DFT results

We ran DFT (LDA) on W3MoTe8 (P-6m2) (-3% biaxial strain in the (0001) plane) and found that its effective mass of electrons is 0.39 m0. We ran MACE-MPA-0 (machine-learned potential) on InGaAl2O6 (R3) and found that its mean atomic volume is 10 A^3/atom.